{"compound": "a free-standing (100) film of 6 cation layers cut from antipolar orthorhombic (Pbca) HfO2", "system": "indexed on a 10.0 × 5.2 × 5.0 Å cell, with 2 H2O taken up on each face per 26 Å² cell", "method": "HSE06 on r2SCAN+rVV10 geometries", "remark": "not checked against measurements; sensitive to the arrangement of H; the k-mesh can miss a band edge", "ionisation energy (mean of both faces) [eV]": 8.11, "electron affinity (mean of both faces) [eV]": 1.96, "computed band gap (counting any surface states) [eV]": 6.14}
{"compound": "freestanding (111)-oriented ZrO2 thin film 5 cation layers thick, cut from the ferroelectric orthorhombic Pca2_1 phase", "system": "polar axis: c, biaxial strain: +1.5%, adsorbates per 47 Å² cell: 1 OH⁻ (positive face) + 1 H⁺ (negative face)", "method": "one-shot HSE06 on r2SCAN+rVV10 orbitals and geometries", "remark": "this method missed its lab check; sensitive to the arrangement of H; the k-mesh can miss a band edge", "ionisation energy (from the bulk band edge, polarization's positive face) [eV]": 7.61, "ionisation energy (from the bulk band edge, polarization's negative face) [eV]": 7.08}
{"compound": "unsupported (101) slab of rutile GeO2 (space group P42/mnm) containing 7 cation layers", "system": "pristine surface", "method": "one-shot HSE06 on r2SCAN+rVV10 orbitals and geometries", "remark": "not checked against measurements; the k-mesh can miss a band edge", "ionisation energy (mean of both faces) [eV]": 8.64, "electron affinity (mean of both faces) [eV]": 5.17, "computed band gap (counting any surface states) [eV]": 3.48}
{"compound": "freestanding (101)-oriented Hf0.5Zr0.5O2 thin film 6 cation layers thick, cut from the ferroelectric orthorhombic Pca2_1 phase", "system": "P ∥ c, alt. Hf/Zr planes, 1×2 cell, 1 O²⁻ per 74 Å² relocated from (−) face to (+) face", "method": "HSE06 on r2SCAN+rVV10 geometries", "remark": "this method missed its lab check; the k-mesh can miss a band edge", "ionisation energy (from the bulk band edge, polarization's positive face) [eV]": 7.85, "ionisation energy (from the bulk band edge, polarization's negative face) [eV]": 7.20}
{"compound": "free-standing (112)-oriented anatase TiO2 film (I41/amd, 6 cation layers thick)", "system": "3 H2O(ads) per side per cell, cell area 29 Å²", "method": "one-shot HSE06 on r2SCAN+rVV10 orbitals and geometries", "remark": "not checked against measurements; some molecules are loosely bound and turn easily; sensitive to the arrangement of H; the k-mesh can miss a band edge", "ionisation energy (mean of both faces) [eV]": 7.78}